DFT results

An O atom (bonded to 3 Al at 1.74 to 1.93 Å; 2.8 Å from the defect's centre; 3.1 Å into the amorphous Al2O3 from the electrode's outer plane) at H on O's site (1.0 Å outside the electrode's outer plane) in a stack of amorphous Al2O3 between Mo(110) electrodes with 6.2 more O per nm² was studied in r2SCAN ΔSCF (remark: atoms' shifts narrowly missed their lab check; one small model of the interface; the stack has a lower, rebuilt form; the shift's zero is unsure by a few tenths of an eV), where its core-level O 1s binding-energy shift (relative to the mean line 3 to 5.5 Å from the metal in the amorphous Al2O3 without the defect) equals -0.56 eV.

Within HSE06 ΔSCF on r2SCAN geometries, the Hf–N complex (HfY–NO) in cubic yttria [Ia3̄] (charge 0, on the Y site with 6 O at 2.25 to 2.33 Å, atom: O with 1 Hf at 2.12 Å and 3 Y at 2.33 to 2.38 Å, 2.1 Å from the defect) (remark: such values missed their lab check) is found to have a core-level O 1s binding-energy shift (relative to the perfect crystal) of 0.21 eV.

An O atom (bonded to 3 Al at 1.80 to 1.88 Å; 2.5 Å from the defect's centre; 1.9 Å into the amorphous Al2O3 from the interface) at an O vacancy (charge 0; 1.0 Å into the amorphous Al2O3 from the interface) in a stack of amorphous Al2O3 on β-Ga2O3(-201) was studied in HSE06 ΔSCF (remark: atoms' shifts narrowly missed their lab check; one small model of the interface; the glass has partly ordered; includes this model's interface dipole), where its core-level O 1s binding-energy shift (relative to the mean line inside the β-Ga2O3 without the defect) equals 0.07 eV.

Within HSE06 ΔSCF, an O atom (bonded to 3 Ga at 1.96 to 2.02 Å and 1 In at 2.24 Å; 3.0 Å from the defect's centre; 6.3 Å into the amorphous InGa3Zn2O8 from the other interface) at interstitial O (charge -2; 6.5 Å into the amorphous InGa3Zn2O8 from the interface) in a stack of a-Al₂O₃/a-InGa₃Zn₂O₈ stack (remark: atoms' shifts narrowly missed their lab check; one small model of the interface; includes a wider rearrangement of the stack; atoms move off their sites) is found to have a core-level O 1s binding-energy shift (relative to the mean line inside the amorphous InGa3Zn2O8 without the defect) of -1.10 eV.

Cd on the Ge site (CdGe) in tetragonal germania (charge -2, atom: O with 2 Ge at 1.79 to 1.80 Å and 1 Cd at 2.14 Å, 2.1 Å from the defect) was studied in HSE06 ΔSCF on r2SCAN geometries (remark: such values missed their lab check), where its core-level O 1s binding-energy shift (relative to the perfect crystal) equals -1.70 eV.

An O atom (of a hydroxyl; neighbours Ga at 1.84 Å (which has 4 O), Zn at 1.89 Å (4 O); H at 0.987 Å; 0.99 Å from the defect) at interstitial H (charge +1; as a hydroxyl; nearest metals Zn at 2.4 Å, Ga at 2.5 Å, Ga at 2.8 Å, Ga at 2.8 Å and Ga at 2.9 Å) in amorphous oxide of Ga and Zn in the atomic ratio 2:1 was studied in HSE06 ΔSCF on r2SCAN geometries (remark: a learned potential made the glass; includes a lasting rearrangement of the glass; without the cell's charged background, about 0.2 eV higher per unit of positive charge), where its core-level O 1s binding-energy shift (relative to its element's mean in the defect-free film) equals 1.44 eV.

An O atom (bonded to C and Hf, and to Ru of the surface; one of 3 alike) of intact adsorbed Hf(OiPr)4 on bare (0001)-oriented ruthenium surface (at a coverage of 0.63/nm²) was studied in PBEsol ΔSCF on r2SCAN+rVV10 geometries (remark: not checked against measurements), where its core-level O 1s binding-energy shift (relative to O bonded to C and Hf in gaseous Hf(OiPr)4, after adding the adsorbate-free surface's work function) equals -0.28 eV.

Within PBEsol ΔSCF on HSE06 geometries, an O atom (bonded to 1 H at 0.97 Å, 1 Zn at 2.11 Å and 2 In at 2.20 to 2.42 Å; bonded to the added H; 2.0 Å into the amorphous InGaZnO4 from the interface) at an O vacancy with added H and F (charge +2; 2.9 Å into the amorphous InGaZnO4 from the interface) in a stack of a-SiO₂/a-InGaZnO₄ stack (remark: atoms' shifts narrowly missed their lab check; one small model of the interface; includes a wider rearrangement of the stack) is found to have a core-level O 1s binding-energy shift (relative to the same atom without the defect) of 1.71 eV, an initial-state part of the O 1s shift (relative to the same atom without the defect) of 1.19 eV and a final-state (screening) part of the O 1s shift (relative to the same atom without the defect) of 0.52 eV.